Simulation summary

| formula | symmetry | functional | formation energy per atom [eV atom⁻¹] |
|---|---|---|---|
| CaCdI4 | P2/m | PBE+D4 | -1.44 |